formula	symmetry	method	E_form of a 5 nm particle from MLFF-relaxed slabs not re-relaxed in DFT [eV per atom]
LaCa3Ge4	Pmm2	r²SCAN, with faces that a learned potential relaxed and DFT didn't	-0.632